A single vacancy adjacent to gallium on a lattice site (V$_\text{Si}$–Ga$_\text{Si}$) in silicon-I (most stable geometry for each charge state) was studied in DFT-HSE06 (remark: the spin is unsure), where its ΔE$_{f}$ (q = -1, E$_{F}$ = E$_{VBM}$) at a hydrostatic volume change ΔV/V$_{0}$ = -1.5% equals -93 meV, its ΔE$_{f}$ (q = -1, E$_{F}$ = E$_{VBM}$) at a hydrostatic volume change ΔV/V$_{0}$ = +1.5% equals 61 meV, its strain-induced change in formation energy of the defect in charge state -1 with the Fermi level at the valence band maximum, most favourable orientation, (001) biaxial strain of +2% equals -125 meV, its change in defect formation energy at -1% strain under uniaxial stress along [110] for charge state -1, most favorable orientation, Fermi level at the VBM equals -147 meV and its change in defect formation energy at +1% strain under uniaxial stress along [110] for charge state -1, most favorable orientation, Fermi level at the VBM equals -42 meV.
A lanthanum atom occupying a zirconium lattice site adjacent to a carbon atom occupying an oxygen lattice site (La$_\text{Zr}$–C$_\text{O}$) in monoclinic zirconia in P2$_{1}$/c (most stable geometry for each charge state) was studied in DFT-HSE06 (remark: the supercell may bias an open shell's anisotropy; not checked against measurements), where its change in defect formation energy at -1.5% volumetric strain under hydrostatic deformation, charge state 0 equals 340 meV, its change in defect formation energy at +1.5% volumetric strain under hydrostatic deformation, charge state 0 equals -372 meV, its formation energy at +2% (001) biaxial strain relative to the unstrained crystal, q = 0 equals -492 meV, its formation energy change ΔE$_{form}$ of the defect in charge state 0 (uniaxial stress ∥ [100], -1% strain) equals 64 meV and its formation energy change ΔE$_{form}$ of the defect in charge state 0 (uniaxial stress ∥ [100], +1% strain) equals -78 meV.
A scandium atom occupying an aluminum lattice site adjacent to a scandium atom occupying an aluminum lattice site (Sc$_\text{Al}$–Sc$_\text{Al}$) in wurtzite aluminum nitride in P6$_{3}$mc (most stable geometry for each charge state) was studied in DFT-HSE06 (remark: not checked against measurements), where its ΔE$_{f}$ (q = -1, E$_{F}$ = E$_{VBM}$) at a hydrostatic volume change ΔV/V$_{0}$ = -1.5% equals 330 meV, its ΔE$_{f}$ (q = -1, E$_{F}$ = E$_{VBM}$) at a hydrostatic volume change ΔV/V$_{0}$ = +1.5% equals -323 meV, its change in defect formation energy at -2% biaxial strain in the (001) plane for charge state -1, with the Fermi level at the VBM equals 850 meV, its change in defect formation energy at +2% biaxial strain in the (001) plane for charge state -1, with the Fermi level at the VBM equals -925 meV, its change in defect formation energy at -1% strain under uniaxial stress along [100] for charge state -1, most favorable orientation, Fermi level at the VBM equals 143 meV and its change in defect formation energy at +1% strain under uniaxial stress along [100] for charge state -1, most favorable orientation, Fermi level at the VBM equals -173 meV.
Within DFT-HSE06, a nitrogen atom occupying an oxygen lattice site adjacent to a calcium atom occupying a gallium lattice site (N$_\text{O}$–Ca$_\text{Ga}$) in β-gallium oxide in C2/m (most stable geometry for each charge state) (remark: the supercell may bias an open shell's anisotropy; not checked against measurements) is found to have a ΔE$_{f}$ (q = +3, E$_{F}$ = E$_{VBM}$) at a hydrostatic volume change ΔV/V$_{0}$ = -1.5% of 341 meV, a ΔE$_{f}$ (q = +3, E$_{F}$ = E$_{VBM}$) at a hydrostatic volume change ΔV/V$_{0}$ = +1.5% of -354 meV, a change in defect formation energy at -2% biaxial strain in the (001) plane for charge state +3, with the Fermi level at the VBM of 458 meV, a change in defect formation energy at +2% biaxial strain in the (001) plane for charge state +3, with the Fermi level at the VBM of -227 meV, a ΔE^f (q = +3, E$_{F}$ = E$_{v}$, σ ∥ [100], ε = -1%) of -4 meV and a ΔE^f (q = +3, E$_{F}$ = E$_{v}$, σ ∥ [100], ε = +1%) of 6 meV.
N on O's site next to O on N's site in Si2N2O in Cmc21 (in its lowest form at each charge) was studied in DFT-HSE06 (remark: not checked against measurements), where its ΔE$_{f}$ (q = -2, E$_{F}$ = E$_{VBM}$) at a hydrostatic volume change ΔV/V$_{0}$ = -1.5% equals 32 meV, its ΔE$_{f}$ (q = -2, E$_{F}$ = E$_{VBM}$) at a hydrostatic volume change ΔV/V$_{0}$ = +1.5% equals -1 meV, its change in defect formation energy at -2% biaxial strain in the (001) plane for charge state -2, with the Fermi level at the VBM equals -10 meV, its change in defect formation energy at +2% biaxial strain in the (001) plane for charge state -2, with the Fermi level at the VBM equals 178 meV, its ΔE^f (q = -2, E$_{F}$ = E$_{v}$, σ ∥ [100], ε = -1%) equals -54 meV and its ΔE^f (q = -2, E$_{F}$ = E$_{v}$, σ ∥ [100], ε = +1%) equals 45 meV.
Carbon on the silicon site adjacent to a boron atom occupying a silicon lattice site (C$_\text{Si}$–B$_\text{Si}$) in 4H-silicon carbide (most stable geometry for each charge state) was studied in DFT-HSE06 (remark: the pair may not be bound; not checked against measurements), where its ΔE$_{f}$ (q = -1, E$_{F}$ = E$_{VBM}$) at a hydrostatic volume change ΔV/V$_{0}$ = -1.5% equals -359 meV, its ΔE$_{f}$ (q = -1, E$_{F}$ = E$_{VBM}$) at a hydrostatic volume change ΔV/V$_{0}$ = +1.5% equals 345 meV, its change in defect formation energy at -2% biaxial strain in the (001) plane for charge state -1, with the Fermi level at the VBM equals -994 meV, its change in defect formation energy at +2% biaxial strain in the (001) plane for charge state -1, with the Fermi level at the VBM equals 709 meV, its change in defect formation energy at -1% strain under uniaxial stress along [100] for charge state -1, most favorable orientation, Fermi level at the VBM equals -243 meV and its change in defect formation energy at +1% strain under uniaxial stress along [100] for charge state -1, most favorable orientation, Fermi level at the VBM equals 129 meV.
Within DFT-HSE06, N on O's site next to Ti on Mg's site in MgO in Fm-3m (in its lowest form at each charge) (remark: the supercell may bias an open shell's anisotropy; not checked against measurements) is found to have a ΔE$_{f}$ (q = -1, E$_{F}$ = E$_{VBM}$) at a hydrostatic volume change ΔV/V$_{0}$ = -1.5% of 128 meV, a ΔE$_{f}$ (q = -1, E$_{F}$ = E$_{VBM}$) at a hydrostatic volume change ΔV/V$_{0}$ = +1.5% of -124 meV, a strain-induced change in formation energy of the defect in charge state -1 with the Fermi level at the valence band maximum, most favourable orientation, (001) biaxial strain of -2% of 154 meV, a strain-induced change in formation energy of the defect in charge state -1 with the Fermi level at the valence band maximum, most favourable orientation, (001) biaxial strain of +2% of -270 meV, a change in defect formation energy at -1% strain under uniaxial stress along [110] for charge state -1, most favorable orientation, Fermi level at the VBM of 13 meV and a change in defect formation energy at +1% strain under uniaxial stress along [110] for charge state -1, most favorable orientation, Fermi level at the VBM of -107 meV.
Sulfur on a lattice site adjacent to aluminum on a lattice site (S$_\text{C}$–Al$_\text{C}$) in cubic diamond (carbon) (most stable geometry for each charge state) was studied in DFT-HSE06, where its change in defect formation energy at -1.5% volumetric strain under hydrostatic deformation, charge state 0 equals 796 meV, its change in defect formation energy at +1.5% volumetric strain under hydrostatic deformation, charge state 0 equals -782 meV, its formation energy shift for q = 0 under -2% in-plane biaxial strain on (001), energetically preferred orientation equals 1703 meV, its formation energy shift for q = 0 under +2% in-plane biaxial strain on (001), energetically preferred orientation equals -2129 meV, its change in defect formation energy at -1% strain under uniaxial stress along [110] for charge state 0, most favorable orientation equals 350 meV and its change in defect formation energy at +1% strain under uniaxial stress along [110] for charge state 0, most favorable orientation equals -712 meV.